Simulation summary

crystal & space group & theory & result \\
\hline
RaFe$_{2}$O$_{3}$(OH)$_{2}$·9H$_{2}$O & P$\bar{1}$ & r2SCAN+U+rVV10 & total magnetic moment per atom 0.00 μ_B/atom \\
Au1 Mn3 & P6$_{3}$/mmc & r2SCAN meta-GGA & maximum atomic magnetic moment μ$_{max}$ 4.13 Bohr magnetons; saturation magnetic polarisation J$_{s}$ 0.71 T; spin polarization ratio at the Fermi energy (absolute value) 8 %; energetic preference for ferromagnetism over the lowest-lying alternative ordering -85 meV per magnetic atom \\